{"compound": "surface-hydroxylated m-HfO2(-111) (2.3 OH_t and 2.3 OH_br per nm²)", "system": "Hf atom (in C11H13Hf; bonded to 11 C, and to O of the surface) of the adsorbed product of the step O-H* + HfCp2Me2 → O-Hf(C5H5)2Me* + CH4, areal coverage of 0.76 per square nanometer", "method": "HSE06 ΔSCF on r2SCAN+rVV10 geometries", "remark": "its lab check passed, but had no case like this; its calibration, in a metal, may not carry over; the product may have lower forms; less sure for a transition metal in a compound", "Hf 4f7/2 binding energy (referenced to the vacuum level of the adsorbate-free surface, calibrated to one measured line) [eV]": 20.54}